As on Si's site next to a vacancy of C in 4H-SiC (P63mc) (4H polytype, charge 0, spin 1/2, on the hexagonal site of Si and the quasi-cubic site of C, about Cs symmetry, nucleus: C with 4 Si at 1.87 to 1.91 Å, 4.8 Å from the atom with the most spin, mean of 2 alike) was studied in DD-PBE0 on HSE06 geometries, where its A_iso(¹³C) equals 31.4 MHz, its b(¹³C) (where A∥ = a + 2b) equals 3.57 MHz and its spin density integrated over the atom's Voronoi cell equals 0.039 electrons. Interstitial C in C (Fd-3m) (charge -1, spin 1/2, about C2v symmetry, nucleus: C with 4 C at 1.50 to 1.55 Å, 3.53 Å from the atom with the most spin, mean of 4 alike) was studied in r2SCAN on HSE06 geometries (remark: in a test radical the isotropic part was over 25% off the all-electron value), where its A_iso(¹³C) equals 13.1 MHz and its b(¹³C) (where A∥ = a + 2b) equals 1.30 MHz. Within DD-PBE0 on HSE06 geometries, C on Al's site in wurtzite AlN (P63mc) (charge 0, spin 1/2, about Cs symmetry, nucleus: C with 3 N at 1.48 to 1.49 Å, part of the defect and with the most spin) is found to have an A_iso(¹³C) of 120 MHz, a b(¹³C) (where A∥ = a + 2b) of 75.2 MHz and a spin density integrated over the atom's Voronoi cell of 0.638 electrons.